When In at the Si position (InSi) (site 1 of 5) in ordered Sn0.1875Si0.3125Ge0.5 in P3m1 (1-in-15 replacement) is calculated with PBEsol, the substitutional energy is 0.25 eV. We ran LDA on Br at the O position (Br_{O}) (2-fold site) in MoVO5 in P4/n (1-in-20 replacement) (remark: doubtful: it includes the strain energy of another functional's geometry) and found that its substitutional energy is 2.45 eV. We ran HSE06 on Zr substituting for Mo (site 1 of 2) in MoN in P63/mmc (1 in 36) (remark: doubtful) and found that its substitutional energy is -2.38 eV. We ran r²SCAN on Au at the Ni position (AuNi) in L12 Ni3Pt (1-in-24 replacement) and found that its substitutional energy is 0.69 eV. We ran r²SCAN on Zr at the Mn position (ZrMn) in GaMnGe in P4/nmm (1-in-8 replacement) and found that its substitutional energy is -0.36 eV. We ran PBEsol on Si at the Sn position (SiSn) in stannite SnHgCu2Se4 (1-in-5 replacement) and found that its substitutional energy is -0.07 eV. We ran r²SCAN on P substituting for As in HfZrAs2S2 in C2 (1 in 10) and found that its substitutional energy is -0.17 eV. When Li at the Zn position (LiZn) (next to 1 S and 3 Se) in ZnMgSSe in Cm (1-in-8 replacement) is calculated with r²SCAN, the substitutional energy is 0.63 eV.